Computed values

Formula, Symmetry, Theory, Remark, E_form [eV per atom], experiment
CdZn2Se3, Cc, DFT (LDA), doubtful: it includes the strain energy of another functional's geometry, -0.60, -
MnRu3Sn8, "P422, No. 89", mBEEF, doubtful: it includes the strain energy of another functional's geometry, -0.16, -
CaBaTi2O6, Amm2, DFT-PBEsol, -, -3.24, -
FeCuP, "P4/nmm, No. 129", DFT-r2SCAN, -, -0.18, -
Ti2ZrAl6, "P6/mmm, No. 191", DFT-r2SCAN, -, -0.38, -
Na2CuSiS2Se2, "Fmm2, No. 42", DFT-PBEsol, -, -0.63, -
TiSi4C5, "I-4m2, No. 119", DFT-PBEsol, -, -0.17, -
Cd3SnSe4, Pm-3m, LAK, -, -0.56, -
HfZr2RuN4, "I4/mmm, No. 139", TM, doubtful: it includes the strain energy of another functional's geometry, -1.30, -
Hf3TiCN3, "P4mm, No. 99", DFT-HSE06, doubtful: it includes the strain energy of another functional's geometry, -1.61, -
LuHBrI, "P6_3mc, No. 186", PET-MAD-S 1.6+D3(BJ) (machine-learned potential), -, -1.64, -
LuSBr, Pmmn, MACE-MPA-0 (machine-learned potential), doubtful: it includes the strain energy of another functional's geometry, -2.08, -
Sr2PdPtAs2, Pc, SOGGA, -, -0.95, -
germanium(II) selenide, "I4/m, No. 87", optPBE-vdW, -, -0.17, GeSe (Pnma): formation enthalpy = -50.3 kJ/mol (298.15 K)
Sn2Ge2STe3, "R3m, No. 160", SevenNet-0 (machine-learned potential), -, -0.23, -
AgAl3As2Se2, "P-4m2, No. 115", SevenNet-l3i5 (machine-learned potential), -, -0.54, -
Mg3HfZr2Ni6, Immm, mBEEF, -, -0.39, -
SnGe3, Pmn21, AM05, doubtful: it includes the strain energy of another functional's geometry, 0.05, -
Mg2CdTe3, "Cmc2_1, No. 36", PET-MAD-S 1.6+D3(BJ) (machine-learned potential), -, -0.89, -
BaPdH6, R-3m, DFT-r2SCAN, -, -0.34, -
Hf4IrAu, "P4/mmm, No. 123", DFT-r2SCAN, -, -0.61, -
CdHg2BeTe4, "I-4, No. 82", DFT-r2SCAN, -, -0.34, -
InGa4P2Sb3, R3m, r2SCAN+SOC, doubtful: it includes the strain energy of another functional's geometry, -0.27, -
BaSrGa4O8, "F-43m, No. 216", r2SCAN+D4, -, -2.19, -
Ag2Al, "Cmc2_1, No. 36", MACE-MPA-0 (machine-learned potential), -, -0.05, -
Ga2Al4P3As3, "P-4m2, No. 115", DFT-PBEsol, -, -0.45, -
Mg2SnSiN4, "I-42m, No. 121", DFT-PBEsol, -, -0.79, -
Ir7Cd, "Fm-3m, No. 225", PET-MAD-S 1.6 (machine-learned potential), -, 0.14, -
InCu3O2, "R-3m, No. 166", DFT-HSE06, doubtful: it includes the strain energy of another functional's geometry, -0.45, -
CaRhO6Cl, "P312, No. 149", LAK, -, -0.82, -
InAl4P4As, "R3m, No. 160", DFT-r2SCAN, -, -0.63, -
Sc3NbO, "Pm-3m, No. 221", MACE-MPA-0 (machine-learned potential), -, -1.15, -